Calculated properties

According to LDA, Co2Sr (Fd-3m) has a lowest optical phonon at the zone centre (negative if imaginary) of -65.95 cm⁻¹.
At the HSE06@PBE level, GeSi5C6 (P3m1) (using the SnSi5C6 cell parameters) shows a calculated band gap of 2.69 eV.
According to PBE, Ti3Si3N8 (P-6) has a mean electron mass of 1.22 m_e.
At the LDA level, AgHf2 (I4/mmm) (+3% (001) biaxial strain) (remark: doubtful: differences from other cells or methods may come from unequal k-meshes, smearings or other settings; without LO-TO splitting) shows a top optical phonon of 162 cm-1.
At the non-SCC DFTB (tight binding) level, beta-Si3N4 (P63/m) (-1.2% biaxial strain in the (0001) plane) shows an energy relative to the unstrained cell of 5.910 meV/atom and a mean in-plane stress, positive in tension of -7.645 GPa.
At the PBE+D3(BJ) level, InCuI4 (R-3m) shows an energy of formation of -0.50 eV/atom.
According to HSE06, a two-dimensional structure of InSb3Se2Te4 (using the BiSb3Se2Te4 cell parameters) has a calculated smallest direct gap of 1.388 eV.
According to PBEsol, chalcopyrite beryllium silicon nitride (uniaxial [001] strain of +1.6%) (remark: without LO-TO splitting) has a top optical phonon of 879 cm-1.
At the PET-MAD-S 1.6 (machine-learned potential) level, Sn2Zn3Pt3 (Pmm2) (-1% (010) biaxial strain) shows an energy relative to the unstrained cell of 1.107 meV/atom and a mean in-plane stress, positive in tension of -1.002 GPa.
According to MACE-MPA-0 (machine-learned potential), Pb2BiLiO6 (R3) has an energy of formation of -1.24 eV/atom.
At the PBE+D3 level, Ga2InBiO6 (R-3) (ordering with R-3 symmetry, 0% of pairs unlike) (remark: doubtful: it relaxed to a cell whose proportions differ from the given one's by over 8%) shows an energy relative to the R3 order of -8.722 meV/atom.
At the LDA level, Pd2Co5Ni (P3m1) (-3% (0001) biaxial strain) shows a volume of 10.8 Å³/atom.
According to r²SCAN, MoHfN2 (P4/mmm) has a bulk modulus of 312 GPa.
At the PBE level, niobium gallium carbide MAX phase (P6_3/mmc) shows a volume of 14.5 Å³/atom.
At the LAK level, ordered In0.25Ga0.5Al0.25Sb (Cm) (remark: doubtful: it includes the strain energy of another functional's geometry) shows an energy of formation of -0.22 eV/atom.
According to rev-vdW-DF2, tantalum monoarsenide (I4_1md) has an energy of formation of -0.50 eV/atom.
At the PBE level, ordered Sn0.25Si0.75 (P-4m2) (+2% (110) biaxial strain) shows a lattice constant a of 4.071 Å, a lattice constant c of 5.906 Å, a density of 3.445 g/cm³, a mean distance to the nearest neighbour of 2.475 Å, a shortest distance from Sn to its first shell of neighbours of 2.603 Å and a longest distance from Sn to its first shell of neighbours of 2.603 Å.
According to PET-OMat-S (machine-learned potential), HgCdSeTe (P4/mmm) has a volume of 26.6 Å³/atom.
At the r²SCAN level, Al2AsBi (P-4m2) (using the Al2AsSb cell parameters) shows a bulk modulus of 69 GPa.
At the SevenNet-0 (machine-learned potential) level, Pb3CdS4 (Pmmm) (+1% biaxial strain in the (001) plane) shows an energy relative to the unstrained cell of 1.406 meV/atom and a mean in-plane stress, positive in tension of 0.875 GPa.
At the r²SCAN level, CoNb (Pm-3m) shows a bulk modulus of 197 GPa.
According to PET-OMAD-S (machine-learned potential), MgCdZnS3 (P3m1) has a volume of 22.1 Å³/atom.
At the PBEsol level, InScYN3 (C2/m) (strained +0.75% in shear between [010] and [001]) shows an energy relative to the unstrained cell of 0.282 meV/atom and a shear stress of 0.950 GPa.
At the MACE-MPA-0 (machine-learned potential) level, B4P2AsSb (Pmm2) (+2% [001] uniaxial strain, lateral dimensions fixed) shows a lowest optical phonon at the zone centre (negative if imaginary) of 104.2 cm⁻¹.